Computed values

r2SCAN+rVV10 gives the (101) AlRuY surface in Pnma, #62 a surface energy γ of 1.57 J/m^2. r2SCAN meta-GGA gives the (112) Al₃W surface in I4/mmm, #139 a surface energy γ of 0.96 J/m^2. r2SCAN+rVV10 predicts that the (010) Ga₃RhN₂₀O₅₆ surface in P1, #1 (remark: perhaps lowered by a distortion) has a surface energy γ of 0.22 J/m^2. r2SCAN meta-GGA gives the (100) scandium monotelluride surface in Fm3̄m, #225 a surface energy γ of 0.27 J/m^2. r2SCAN meta-GGA gives the (1̄14) Al₈GaIn₃Sb₁₂ surface in P1, #1 a surface energy γ of 0.58 J/m^2. r2SCAN+rVV10 predicts that the (010) Bi₂GaBa surface in C2/c, #15 has a surface energy γ of 0.38 J/m^2. r2SCAN+rVV10 gives the (001) NiDy₂Sb₄ surface in P4̄m2, #115 (no spin) a surface energy γ of 0.98 J/m^2. r2SCAN meta-GGA predicts that the (102) PtIr₅ surface in P4/mmm, #123 has a surface energy γ of 2.58 J/m^2. r2SCAN meta-GGA predicts that the (01-15) surface of Sb8Te9 in R-3m (remark: perhaps lowered by a distortion) has a surface energy γ of 0.26 J/m^2. r2SCAN meta-GGA predicts that the (021) Ga₄NiCa surface in Cmcm, #63 (no spin) has a surface energy γ of 1.09 J/m^2. r2SCAN meta-GGA gives the (100) AlZn₂Ti₅ surface in I4/mmm, #139 a surface energy γ of 1.84 J/m^2. r2SCAN meta-GGA predicts that the (31-1) surface of HgCdO2 in C2/m has a surface energy γ of 0.56 J/m^2.